* hexagonal La2O3 in P-3m1, #164, Sc at the La position, charge -1, spin 1/2, about Cs symmetry: r²SCAN on HSE06 geometries (remark: the cell is far too small for this state) net spin on all the La atoms 0.54 electrons, net spin on all the O atoms 0.45 electrons, net spin on all the Sc atoms 0.01 electrons